Calculated properties

chalcopyrite AgAlSe2 (space group I-42d), +0.5% uniaxial strain along [001] by MACE-MPA-0 (machine-learned potential) => elastic strain energy 0.048 meV atom⁻¹, σ_uniaxial (tensile > 0) 0.121 GPa